DFT results

formula, symmetry, case, functional, remark, result
C1 Si5, I-4m2, +2% uniaxial strain along [001], optB88-vdW, -, DOS near EF (about ±0.2 eV) 0.028 states/eV per atom; total energy per atom referenced to zero strain 3.577 meV atom⁻¹; uniaxial stress (tension positive) 3.459 GPa
Cu2 Ge2 Hf1 Ti1, I4mm, +3.6% biaxial strain in the (110) plane, RPBE, -, DOS near EF (about ±0.2 eV) 0.338 states/eV per atom
Hf1 Si4 Ti1, Amm2, "+2% uniaxial strain along [100], other dimensions held", GGA-PBEsol, -, DOS near EF (about ±0.2 eV) 0.243 states/eV per atom; total energy per atom referenced to zero strain 5.357 meV atom⁻¹; uniaxial stress (tension positive) 5.793 GPa
hcp Mg, -, -0.8% biaxial strain in the (11-20) plane, GGA-PBEsol, -, "DOS near EF (about ±0.2 eV) 0.377 states/eV per atom; total energy per atom referenced to zero strain 0.775 meV atom⁻¹; average in-plane normal stress (+ tensile, − compressive) -0.699 GPa"
Ge2 Hf1 Ni1, Pmn21, "+2.4% uniaxial strain along [001], other dimensions held", GGA-PBE, -, DOS near EF (about ±0.2 eV) 0.408 states/eV per atom
VSi, Cmmm, -, rSCAN, -, DOS near EF (about ±0.2 eV) 0.633 states/eV per atom; average vF 4.960 10⁵ m/s
cubic CaVO3, Pm-3m, -, GGA-PBE, -, DOS near EF (about ±0.2 eV) 0.325 states/eV per atom; maximum site-projected spin moment 0.000 μB; near-EF spin polarization 15.53 %
Ba2 Cu1 Te3, P-6, -, GGA-PBE, -, DOS near EF (about ±0.2 eV) 0.943 states/eV per atom
C1 Ge3, C2/m, "+2% biaxial strain in the (010) plane, other dimensions held", r²SCAN+rVV10, -, DOS near EF (about ±0.2 eV) 0.054 states/eV per atom
BaNaP6, Cm, -, r²SCAN, -, DOS near EF (about ±0.2 eV) 0.181 states/eV per atom
simple cubic As, -, -, r²SCAN+rVV10, -, DOS near EF (about ±0.2 eV) 0.377 states/eV per atom; average vF 17.15 10⁵ m/s
Cl1 Y1, R-3m, -, LDA, "doubtful: the average over energy may be far from the value at the Fermi level itself, and can even change the other way", DOS near EF (about ±0.2 eV) 1.489 states/eV per atom